DFT results

Rb4IrCuC4 (space group P-3m1, no. 164) by HSE03 → calculated band gap 1.1 eV
α-quartz GeO2, neutral interstitial Ge, calculated in a cell of 27 atoms by DFT-PBE → maximum atomic displacement in the host lattice 2.004 Å
Mo4S3Se3Te2 (space group Pm), neutral Te vacancy (site 2 of 2), 24-atom cell, from the pure elements by optB86b-vdW (remark: doubtful: it includes the strain energy of another functional's geometry) → E_f 1.5 eV
Nb2GaC MAX phase (space group P63/mmc), neutral Ga interstitial, 32-atom cell by DFT-PBEsol → maximum atomic displacement in the host lattice 0.886 Å
Mn2NiO3 (space group P-3m1, no. 164) by DFT-HSE06 → calculated largest eigenvalue gap in the neighborhood of the Fermi level 2.921 eV, calculated energy gap between occupied and unoccupied states 2.921 eV, largest local spin magnetic moment μ_spin 4.208 Bohr magnetons
rock-salt ScC by DFT (LDA) → average volume per atom 12 Å³ per atom
(10-10) PtFe surface (space group R-3m, no. 166), 6.3 Å thick by DFT-PBEsol → DOS near E_F (about ±0.2 eV) 1.001 states/eV per atom, electron spin polarization in an energy window around E_F -60.15 %, largest local spin magnetic moment μ_spin 3.058 Bohr magnetons
(11-20) ZnSiAsSb surface (space group R3m, no. 160), 8.2 Å thick by DFT-PBEsol → mean nearest-neighbor separation 2.398 Å, geometric slab thickness excluding atomic radii 6.893 Å, separation of the closest pair of atoms 2.258 Å
zinc-blende CdTe (space group F-43m, no. 216) by RPBE → calculated band gap 0.7 eV [lab value: band gap = 1.45 eV (bulk)]
(11-20) InGaNAs surface (space group R3m, no. 160), 3.6 Å thick by PET-MAD-S 1.6 (machine-learned potential) → surface energy σ 0.0 J/m2
Sc2GaAlO6 (space group R3) by DFT-PBEsol (remark: doubtful) → direction-averaged hole mass m_h (harmonic mean) 1.146 m_0
(10-10) Y2In surface (space group P63/mmc, no. 194), 4.6 Å thick by DFT-PBE → calculated band gap 0.0 eV
Th2N2Se (space group I4/mmm, no. 139), Br replacing Se, 1/5 substitution by DFT-PBEsol → lattice parameter along the a axis 3.990 Å, lattice parameter c 12.52 Å, mean distance between the dopant and its 22 nearest neighbours 3.705 Å, relative change in volume per atom 0.557 %
In2Ga2As3Sb (space group Pmm2, no. 25) by PET-MAD-S 1.6 (machine-learned potential) → formation energy per atom -0.3 eV per atom
(001) perovskite BaZrS3 surface, 10.6 Å thick by DFT-PBE → E_vac − E_CBM 4.7 eV
(001) ZrOSe surface (space group P213, no. 198), 5.8 Å thick by DFT-PBE → valence band maximum below the vacuum level 5.3 eV
W2SSe3 (space group P-3m1, no. 164), P replacing S, 25% P doping by optB88-vdW (remark: doubtful) → total spin moment m_s of the cell 0.177 Bohr magnetons, largest local spin magnetic moment μ_spin 0.077 Bohr magnetons
ScSbSe2Te (space group R3m, no. 160), two-dimensional structure, thickness of 3 layers by PBE+D3(BJ) → cleaving energy 0.6 J/m2
Mn2SeSO8 (space group Amm2, no. 38) by CHGNet 0.3.0 (machine-learned potential) → v_t (polycrystal) 2.276 km s⁻¹, Debye temperature from elastic constants 319.7 K
TiTaNb2C2 (space group P3m1, no. 156), vanadium replacing Ta, 1/4 substitution by DFT-PBEsol → substitution energy E_sub 0.4 eV
MoSi2C3 (space group P3m1) by DFT (LDA) → DOS near E_F (about ±0.4 eV) 0.269 states/eV per atom
ScAlO3 (space group R3c, no. 161), neutral missing Al atom, 40-atom supercell, elemental reference states by DFT-PBE (remark: doubtful: it includes the strain energy of another functional's geometry) → E_f 11.9 eV
GeBrI (space group P3m1, no. 156), neutral missing I atom, 27-atom supercell, elemental reference states by DFT (LDA) (remark: doubtful: it includes the strain energy of another functional's geometry) → E_f 2.9 eV
HfTaSSe3 (space group Cm, no. 8) by r2SCAN+D3(BJ) → calculated band gap 0.0 eV
Al2S3 (space group R-3c, no. 167) by DFT-PBEsol → lattice parameter along the a axis 6.029 Å, lattice parameter c 16.32 Å, density ρ 2.913 g/cm³, mean nearest-neighbor separation 2.373 Å, separation of the closest pair of atoms 2.373 Å [lab value: density = 2.36 g/cm³ (γ)]
MgZn2O3 (space group P3m1, no. 156), Au replacing Mg (site 1 of 2), 1/6 substitution by DFT-PBE → substitution energy E_sub 7.2 eV
(110) zinc-blende GaAs surface (space group F-43m, no. 216), 16.0 Å thick by PBE+D3(BJ) → valence band maximum below the vacuum level 4.9 eV [lab value: ionisation energy = 5.56 eV (single crystal, (110) face, cleaved surface, photoelectric yield)]
(001) GeSi3 surface (space group C2/m, no. 12), 13.4 Å thick hydrogen-passivated film by vdW-DF-cx (remark: doubtful: it includes the strain energy of another functional's geometry) → surface energy referenced to the bulk and molecular H2 0.718 J/m2
In2GaSeS3 (space group P3m1, no. 156), two-dimensional structure, thickness of 2 layers by rev-vdW-DF2 → DOS near E_F (about ±0.2 eV) 0.428 states/eV per atom
HfNb2VC4 (space group R3m), (11-20) surface, 6.3 Å film by PET-MAD-S 1.6 (machine-learned potential) → surface energy σ 3.4 J/m2
rosiaite (PbSb2O6), (11-20) slab, 5.4 Å thick by DFT-PBE → surface energy σ 0.8 J/m2
(11-20) PbSnSSe surface (space group R3m, no. 160), 8.4 Å thick by DFT-PBEsol → calculated band gap 0.9 eV